{"formula": "NaHZr2O5", "sg": "Cm, no. 8", "xc": "DFT (r2SCAN)", "average electron effective mass [mₑ]": 1.27}
{"formula": "ZrGe2SiO8", "sg": "C2, no. 5", "case": "C2 order with 50% unlike pairs", "xc": "DFT-PBEsol", "atomic volume [A^3/atom]": 17}